- additional K atom in porous low-k organosilicate (SiCOH) containing two CH3 groups for every three Si, charge q = 0, average of all cells: DD-PBE0 on r2SCAN geometries (remark: not checked against measurements; the glass is a bond-switching model; charge or spin leaves the guest in some cells) migration barrier over 10 Å from the lowest-energy site 0.33 eV
- Si-rich a-SiN:H (13% H) containing one added Cu atom, charge q = +1, average of all cells: r2SCAN (remark: not checked against measurements; the glass is a bond-switching model) migration barrier over 10 Å from the lowest-energy site 2.01 eV
- an extra K atom in amorphous Na2Si2O5, charge +1, mean over cells: HSE06 on r2SCAN geometries (remark: not checked against measurements; a learned potential made the glass) migration barrier over 10 Å from the lowest-energy site 1.08 eV
- interstitially incorporated Zn in amorphous Al2SiO5, charge q = +2, average of all cells: r2SCAN (remark: not checked against measurements; a learned potential made the glass) migration barrier over 10 Å from the lowest-energy site 2.21 eV
- interstitially incorporated Al in amorphous Al3O3N, charge q = +3, average of all cells: r2SCAN (remark: not checked against measurements; a learned potential made the glass; a lower path may be missing) migration barrier over 10 Å from the lowest-energy site 3.02 eV
- one Sr interstitial in carbon-doped oxide (SiCOH) with one in four bridges being CH2, charge q = +2, average of all cells: HSE06 on r2SCAN geometries (remark: not checked against measurements; the glass is a bond-switching model) migration barrier over 10 Å from the lowest-energy site 1.48 eV
- interstitially incorporated Au in amorphous As2Se3, charge q = +1, average of all cells: HSE06 on r2SCAN geometries (remark: the same calculation in r2SCAN missed its lab check; a learned potential made the glass; the guest binds to a flaw of the glass in some cells) migration barrier over 10 Å from the lowest-energy site 0.93 eV
- extra Ga atom in amorphous fluorosilicate glass (SiOF) with 7% F, charge q = +1, average of all cells: PBEsol on r2SCAN geometries (remark: not checked against measurements; the glass is a bond-switching model; a lower path may be missing) migration barrier over 10 Å from the lowest-energy site 0.66 eV
- an extra Co atom in amorphous HfSiO4, charge 0, mean over cells: PBEsol on r2SCAN geometries (remark: not checked against measurements; a learned potential made the glass; charge or spin leaves the guest in some cells; an electronic state is unsure) migration barrier over 10 Å from the lowest-energy site 1.59 eV
- extra zinc atom in amorphous SiOₓ where x = 1.75, charge q = 0, average of all cells: PBEsol on r2SCAN geometries (remark: not checked against measurements; the glass is a bond-switching model) migration barrier over 10 Å from the lowest-energy site 0.95 eV
- interstitially incorporated Ga in amorphous Si3N4, charge q = +1, average of all cells: PBEsol on r2SCAN geometries (remark: not checked against measurements; a learned potential made the glass; an electronic state is unsure; the guest binds to a flaw of the glass in some cells; a lower path may be missing) migration barrier over 10 Å from the lowest-energy site 4.36 eV
- an extra K atom in amorphous SiOₓ with x = 1.5, charge +1, mean over cells: r2SCAN (remark: not checked against measurements; the glass is a bond-switching model) migration barrier over 10 Å from the lowest-energy site 1.36 eV
- interstitially incorporated Mg in amorphous InGaZnO4, charge q = +2, average of all cells: HSE06 on r2SCAN geometries (remark: not checked against measurements; a learned potential made the glass) migration barrier over 10 Å from the lowest-energy site 2.36 eV
- an extra Li atom in hydrogenated amorphous carbon (a-C:H) with 36% H, charge +1, mean over cells: DD-PBE0 on r2SCAN geometries (remark: not checked against measurements; the glass is a bond-switching model) migration barrier over 10 Å from the lowest-energy site 1.13 eV
- interstitially incorporated Al in amorphous TeO2, charge q = +3, average of all cells: r2SCAN (remark: not checked against measurements; a learned potential made the glass; a saddle is unconfirmed; a lower path may be missing) migration barrier over 10 Å from the lowest-energy site 2.98 eV
- added Li atom in a-SiN:H (H content 20 at.%), charge q = 0, average of all cells: r2SCAN+rVV10 on r2SCAN geometries (remark: not checked against measurements; the glass is a bond-switching model; charge or spin leaves the guest in some cells; the guest binds to a flaw of the glass in some cells) migration barrier over 10 Å from the lowest-energy site 1.16 eV
- interstitially incorporated Ge in amorphous SiO2, charge q = 0, average of all cells: DD-PBE0 on r2SCAN geometries (remark: not checked against measurements; a learned potential made the glass; an electronic state is unsure) migration barrier over 10 Å from the lowest-energy site 2.14 eV
- an extra Zn atom in densified amorphous SiO2, charge 0, mean over cells: PBEsol on r2SCAN geometries (remark: not checked against measurements; the glass is a bond-switching model) migration barrier over 10 Å from the lowest-energy site 1.44 eV
- H-free amorphous silicon oxycarbide (9% C) with one extra Zn atom, charge q = 0, average of all cells: PBEsol on r2SCAN geometries (remark: not checked against measurements; the glass is a bond-switching model; a lower path may be missing) migration barrier over 10 Å from the lowest-energy site 1.35 eV
- interstitially incorporated K in amorphous Nb2O5, charge q = +1, average of all cells: HSE06 on r2SCAN geometries (remark: not checked against measurements; a learned potential made the glass) migration barrier over 10 Å from the lowest-energy site 2.49 eV
- interstitially incorporated Na in amorphous GeO2, charge q = +1, average of all cells: r2SCAN (remark: not checked against measurements; a learned potential made the glass) migration barrier over 10 Å from the lowest-energy site 0.45 eV
- an extra Al atom in amorphous Si4O5N2, charge +1, mean over cells: PBEsol on r2SCAN geometries (remark: not checked against measurements; a learned potential made the glass; a lower path may be missing) migration barrier over 10 Å from the lowest-energy site 3.17 eV
- interstitially incorporated Cu in amorphous Ga2O3, charge q = +2, average of all cells: PBEsol on r2SCAN geometries (remark: not checked against measurements; a learned potential made the glass; a lower path may be missing) migration barrier over 10 Å from the lowest-energy site 2.86 eV
- an extra Li atom in amorphous AlN, charge +1, mean over cells: HSE06 on r2SCAN geometries (remark: not checked against measurements; a learned potential made the glass) migration barrier over 10 Å from the lowest-energy site 1.95 eV